Relaxed structures from a DFT study of the aqueous half-reaction [Cu(H2P2O7)(H2O)5] + e⁻ ⇌ [Cu(H2P2O7)(H2O)2]⁻ + 3 H2O; ligand, in any protonation state: pyrophosphate

They can include metastable forms and fragments. Learned potentials proposed many of the starting structures.

A dissolved species (1 Cu, 8 H, 10 O and 2 P atoms, charge -1, singlet), relaxed in B3LYP-D4 in a continuum of water:
21
pbc="F F F"
Cu -1.012 -0.56 1.051
O 1.825 1.114 0.501
P 2.085 -0.457 0.254
O 0.805 -1.225 0.486
O 3.312 -0.873 0.971
O 2.364 -0.502 -1.349
P 1.242 -0.087 -2.468
O 0.23 -1.333 -2.424
O 1.892 -0.063 -3.798
O 0.564 1.15 -1.932
O -1.737 0.834 -0.54
O -2.798 -1.247 1.834
O -0.31 1.189 2.421
H 1.286 1.472 -0.249
H -0.067 -1.529 -1.513
H -0.94 0.974 -1.113
H -2.394 0.418 -1.117
H -3.257 -0.59 2.382
H -2.719 -2.032 2.4
H 0.501 1.381 1.912
H -0.874 1.967 2.291

A dissolved species (1 Cu, 6 H, 9 O and 2 P atoms, charge -1, singlet), relaxed in B3LYP-D4 in a continuum of water:
18
pbc="F F F"
Cu -0.949 1.194 -1.12
O -0.024 -3.052 -1.868
P -0.31 -1.861 -1.033
O -1.505 -2.166 -0.019
O -0.575 -0.567 -1.776
O 0.95 -1.606 -0.038
P 1.014 -0.796 1.376
O -0.399 -0.634 1.852
O 1.886 0.402 1.203
O 1.835 -1.813 2.301
O -1.917 2.81 -0.51
O 1.113 2.152 -0.704
H -1.4 -1.607 0.8
H 1.339 -2.611 2.553
H -2.787 2.978 -0.905
H -1.414 3.635 -0.622
H 1.676 2.007 -1.48
H 1.468 1.537 -0.012

A dissolved species (1 Cu, 4 H, 8 O and 2 P atoms, charge -1, singlet), relaxed in B3LYP-D4 in a continuum of water:
15
pbc="F F F"
Cu -0.41 1.052 -1.492
O 2.089 -1.907 0.868
P 0.76 -1.146 0.422
O -0.481 -1.887 0.813
O 0.951 -0.726 -1.001
O 0.821 0.193 1.366
P -0.436 1.193 1.617
O -1.55 0.201 2.195
O -0.871 1.712 0.259
O -0.073 2.196 2.644
O -0.257 0.904 -3.456
H 2.037 -2.328 1.744
H -1.471 -0.69 1.765
H -0.102 -0.002 -3.771
H -1.009 1.236 -3.973

A dissolved species (1 Cu, 8 H, 10 O and 2 P atoms, charge -1, singlet), relaxed in B3LYP-D4 in a continuum of water:
21
pbc="F F F"
Cu -0.49 -0.22 1.491
O 1.861 -0.769 -0.806
P 0.609 -1.741 -1.095
O -0.48 -1.477 -0.08
O 1.093 -3.127 -1.285
O 0.059 -1.166 -2.515
P -0.55 0.345 -2.69
O -1.974 0.228 -1.956
O -0.785 0.594 -4.131
O 0.364 1.25 -1.902
O -0.392 1.849 0.631
O -1.375 0.16 3.316
O 1.778 -0.355 2.035
H 2.125 0.513 2.294
H 0.326 2.352 1.043
H -1.971 0.926 3.301
H 2.084 -0.482 1.116
H -0.1 1.701 -0.305
H -1.913 -0.567 3.668
H -1.886 -0.169 -1.066
H 1.617 0.156 -1.063

A dissolved species with 12 outer waters (1 Cu, 28 H, 20 O and 2 P atoms, charge -1, singlet), relaxed in B3LYP-D4 in a continuum of water:
51
pbc="F F F"
Cu 0.122 0.054 -1.882
O 2.724 -1.759 1.111
P 1.324 -1.704 0.411
O 0.505 -2.944 0.629
O 1.502 -1.247 -1.015
O 0.606 -0.495 1.244
P -0.875 0.108 1.126
O -1.812 -0.883 1.948
O -1.27 0.1 -0.33
O -0.863 1.404 1.873
O 0.071 0.823 -3.707
H 2.675 -1.888 2.139
H -1.994 -1.73 1.503
H 0.001 0.06 -4.347
H -0.731 1.405 -3.837
O -1.413 3.774 0.56
H -0.578 4.103 0.194
H -1.169 2.953 1.047
O -0.011 -3.243 3.317
H -0.69 -2.576 3.502
H 0.106 -3.198 2.336
O 1.968 0.551 4.399
H 1.008 0.621 4.609
H 2.06 1.155 3.627
O -2.079 2.384 -3.872
H -2.37 2.391 -2.92
H -1.843 3.302 -4.075
O 2.469 -2.01 3.638
H 2.289 -1.079 3.939
H 1.592 -2.463 3.667
O -0.786 0.988 4.641
H -0.885 1.164 3.678
H -1.323 0.197 4.8
O 2.423 2.293 -3.933
H 1.586 1.776 -3.893
H 2.432 2.675 -4.823
O 0.246 -2.979 -2.923
H 0.858 -2.482 -2.34
H -0.576 -3.006 -2.385
O -1.787 -2.81 -0.94
H -1.027 -2.953 -0.329
H -1.894 -1.842 -0.925
O 1.794 2.295 2.201
H 1.789 3.217 2.496
H 0.848 2.069 2.059
O -0.104 -1.426 -5.139
H 0.637 -1.602 -5.739
H 0.031 -2.037 -4.368
O -2.822 2.213 -1.277
H -2.388 2.896 -0.715
H -2.374 1.389 -0.985

A dissolved species with 12 outer waters (1 Cu, 30 H, 21 O and 2 P atoms, charge -1, singlet), relaxed in B3LYP-D4 in a continuum of water:
54
pbc="F F F"
Cu -1.033 2.102 -0.557
O -0.574 -2.073 -2.028
P -0.981 -1.009 -1.066
O -2.416 -1.372 -0.5
O -0.946 0.41 -1.587
O -0.011 -1.107 0.219
P 0.467 -0.044 1.353
O -0.612 1.012 1.475
O 1.835 0.45 0.998
O 0.546 -0.94 2.637
O -1.838 3.864 -0.029
O 1.292 2.792 -0.444
H -2.744 -0.823 0.288
H -0.366 -1.253 3.002
H -2.152 4.403 -0.771
H -1.099 4.383 0.4
H 1.687 2.653 -1.335
H 1.606 2.033 0.093
O 0.347 4.84 1.147
H 0.86 4.232 0.567
H 0.206 4.308 1.967
O -3.06 -0.025 1.634
H -3.807 0.592 1.635
H -2.23 0.522 1.643
O -2.081 -4.284 2.867
H -2.319 -4.268 1.901
H -2.836 -4.702 3.308
O 3.182 -0.064 -1.326
H 2.924 0.691 -1.904
H 2.681 0.076 -0.488
O -0.165 3.075 3.218
H -0.361 2.309 2.624
H -0.997 3.254 3.68
O 2.165 -2.302 -2.624
H 1.204 -2.237 -2.443
H 2.545 -1.522 -2.159
O -1.747 -1.677 3.522
H -1.9 -2.633 3.299
H -2.379 -1.173 2.967
O 0.096 0.995 -4.035
H -0.499 1.633 -4.455
H -0.34 0.76 -3.18
O -2.668 -4.142 0.228
H -2.69 -3.188 0.013
H -1.876 -4.462 -0.267
O 2.305 2.051 -2.892
H 1.53 1.723 -3.42
H 2.872 2.541 -3.506
O -0.417 -4.698 -1.285
H 0.378 -4.805 -0.741
H -0.408 -3.751 -1.565
O 5.879 0.008 -0.793
H 6.038 0.832 -0.311
H 4.906 0.008 -0.973

A dissolved species with 12 outer waters (1 Cu, 32 H, 22 O and 2 P atoms, charge -1, singlet), relaxed in B3LYP-D4 in a continuum of water:
57
pbc="F F F"
Cu -0.124 0.303 1.261
O 1.481 0.389 -1.584
P 0.264 -0.635 -1.765
O -0.55 -0.715 -0.49
O 0.792 -1.915 -2.313
O -0.645 0.081 -2.882
P -1.041 1.67 -3.026
O -2.571 1.694 -2.672
O -0.859 2.022 -4.469
O -0.195 2.408 -2.02
O -0.476 2.395 0.676
O -1.237 0.558 3.119
O 1.675 -0.33 2.267
H 1.79 0.325 2.985
H 0.222 2.946 1.107
H -2.056 1.03 2.864
H 2.445 -0.253 1.653
H -0.377 2.478 -0.303
H -1.49 -0.305 3.541
H -2.829 1.201 -1.807
H 1.137 1.322 -1.603
O 2.803 -2.968 -0.534
H 3.166 -2.122 -0.202
H 2.113 -2.683 -1.166
O -0.219 -4.422 -1.799
H 0.143 -3.537 -2.044
H 0.557 -4.999 -1.738
O -1.63 -1.891 4.168
H -1.472 -1.935 5.123
H -0.825 -2.296 3.748
O 1.821 1.22 -4.988
H 0.895 1.529 -4.886
H 2.028 0.829 -4.125
O -1.64 0.105 -6.303
H -1.341 -0.731 -5.915
H -1.368 0.787 -5.646
O 1.393 3.674 2.194
H 1.351 3.015 2.928
H 2.293 3.604 1.843
O 3.474 -0.305 0.255
H 4.318 0.166 0.191
H 2.896 0.066 -0.445
O 1.059 1.695 4.085
H 0.146 1.362 3.909
H 1.125 1.819 5.044
O -1.052 -3.216 0.587
H -0.936 -2.312 0.217
H -0.767 -3.794 -0.155
O -2.989 2.091 1.591
H -2.116 2.418 1.258
H -3.556 2.87 1.69
O -3.129 0.346 -0.563
H -2.261 -0.109 -0.471
H -3.186 0.949 0.214
O 0.524 -2.845 2.804
H 0.029 -3.047 1.972
H 0.997 -2.005 2.618

A dissolved species with 12 outer waters (1 Cu, 32 H, 22 O and 2 P atoms, charge -1, singlet), relaxed in B3LYP-D4 in a continuum of water:
57
pbc="F F F"
Cu -1.097 0.656 -0.521
O 3.149 -0.168 -1.768
P 2.175 -0.045 -0.651
O 2.331 1.422 -0.029
O 0.726 -0.346 -0.931
O 2.627 -1.029 0.557
P 1.626 -1.471 1.773
O 1.055 -0.223 2.368
O 2.361 -2.424 2.655
O 0.504 -2.31 0.987
O -2.418 -0.275 -1.922
O -1.244 2.791 -0.979
O -1.337 0.668 1.584
H 1.783 1.565 0.766
H 0.179 -1.8 0.211
H -3.213 -0.577 -1.415
H -2.686 0.458 -2.517
H -1.482 3.189 -0.109
H -0.342 3.129 -1.218
H -2.025 0.019 1.873
H -0.471 0.334 1.94
O -0.35 -1.907 -2.912
H -1.211 -1.457 -2.779
H 0.165 -1.54 -2.161
O 0.428 2.193 -4.163
H -0.528 2.074 -3.987
H 0.816 1.285 -4.193
O -2.335 2.077 -3.365
H -2.989 2.65 -3.791
H -2.098 2.517 -2.514
O 1.229 3.442 -1.862
H 1.036 2.97 -2.713
H 1.745 2.812 -1.328
O 5.859 0.011 -1.246
H 4.896 -0.031 -1.446
H 6.17 0.804 -1.707
O 3.861 -1.367 4.739
H 3.331 -1.724 3.99
H 3.443 -0.518 4.944
O 1.62 -0.304 -4.198
H 0.89 -0.895 -3.909
H 2.214 -0.269 -3.418
O 0.515 -3.233 4.653
H 0.498 -2.515 5.305
H 1.22 -2.975 4.019
O -1.784 3.366 1.652
H -1.682 2.391 1.776
H -2.7 3.562 1.899
O -3.19 -1.213 2.229
H -2.629 -1.992 2.497
H -3.781 -1.039 2.977
O -1.519 -3.275 2.727
H -0.901 -3.049 2.004
H -0.934 -3.245 3.519
O -4.362 -1.233 -0.29
H -3.978 -1.238 0.619
H -5.167 -0.698 -0.22
